DFT results

β-Si3N4 [P63/m], interstitial Rh, in its lowest form at each charge / DD-r²SCAN (remark: not checked against measurements) / (1+/0) thermodynamic transition level above the valence band edge 3.90 eV / pressure coefficient of the (+1/0) charge transition level with respect to the valence band edge 0 meV/GPa / ∂(E_CBM − ε(+1/0))/∂P 14 meV/GPa
nickel monoaluminide (NiAl) [Pm-3m, cubic], in tension along [211], other stresses relaxed / r2SCAN / volume change at 21.9% tensile strain 6.2 % / volume change at 22.5% tensile strain 6.3 % / volume change at 23.8% tensile strain 6.3 % / volume change at 25% tensile strain 6.2 %